| Formula | Symmetry | Case | Method | Remark | Result |
|---|---|---|---|---|---|
| NaLa2FeO6 (sodium lanthanum iron oxide) | R-3 | -1% (11-20) biaxial strain | DFT (PBEsol) | doubtful | hole mass (harmonic mean over directions) 1.204 m_e |
| YSc4In2N7 | Cm | - | DFT (PBEsol) | - | hole mass (harmonic mean over directions) 0.461 m_e |
| GaAlN2 | P3m1 | -1% uniaxial strain along [0001] | DFT-LDA | - | hole mass (harmonic mean over directions) 0.702 m_e; energy relative to the unstrained cell 1.198 meV/atom; uniaxial stress, positive in tension -3.589 GPa |
| MoSTe | - | nanosheet, uniaxial Δa/a_0 = -1%, with a the shortest lattice vector | LDA (VWN) | - | hole mass (harmonic mean over directions) 8.492 m_e |
| CdSe5 | Pmn21 | - | PBE+D4 | - | hole mass (harmonic mean over directions) 0.644 m_e |
| cubic RbPbI3 | Pm-3m | - | DFT (r2SCAN) | - | hole mass (harmonic mean over directions) 0.153 m_e; shear modulus (Hill average) 7.30 GPa; Young's modulus (Hill average) 19.09 GPa; elastic constant C11 40.51 GPa; elastic constant C12 4.61 GPa |
| scheelite-type ThGeO4 | - | +1.5% (001) biaxial strain | DFT (PBEsol) | doubtful | hole mass (harmonic mean over directions) 1.710 m_e |
| LaBiAl2O6 (lanthanum bismuth aluminum oxide) | P-3m1 | keeping the LaYAl2O6 lattice | revPBE | - | hole mass (harmonic mean over directions) 1.924 m_e |
| MoTe2 (molybdenum telluride) | - | nanosheet, uniaxial ΔL/L_0 = +0.8% along the in-plane direction orthogonal to a shortest lattice vector | DFT (PBEsol) | - | hole mass (harmonic mean over directions) 0.680 m_e; energy relative to the unstrained cell 0.550 meV/atom; uniaxial stress, positive in tension 0.684 N/m |
| ScGe2SbTe5 | P3m1 | - | DFT-LDA | - | hole mass (harmonic mean over directions) 0.140 m_e |
| HfTi3O8 (hafnium titanium oxide) | P2 | - | DFT (PBE) | - | hole mass (harmonic mean over directions) 2.274 m_e |
| ScBi2AlO6 | Imm2 | - | DFT (PBE) | - | hole mass (harmonic mean over directions) 1.287 m_e |
| Y2TaNbO8 (yttrium tantalum niobium oxide) | C2 | - | DFT (PBEsol) | - | hole mass (harmonic mean over directions) 1.801 m_e |
| Rb-Pt-Pd compound Rb4PtPd | R-3m | - | DFT (PBEsol) | - | hole mass (harmonic mean over directions) 1.710 m_e; shear modulus (Hill average) 5.97 GPa; Young's modulus (Hill average) 15.53 GPa; elastic constant C11 20.60 GPa; elastic constant C12 8.56 GPa |
| YScInN3 (yttrium scandium indium nitride) | Imm2 | - | MS2 | - | hole mass (harmonic mean over directions) 0.595 m_e |
| NaLi2F3 (sodium lithium fluoride) | I4/mmm | +1% axial strain in the [001] direction | DFT (PBE) | doubtful | hole mass (harmonic mean over directions) 2.401 m_e |